Computed values

| Crystal | Case | Method | Remark | Migration barrier of the Ge vacancy [eV] | Migration barrier of the Ge self-interstitial [eV] |
|---|---|---|---|---|---|
| Ge self-diffusion in bulk diamond-cubic Ge | q = 0 | PBEsol | not checked against measurements | 0.09 | 0.75 |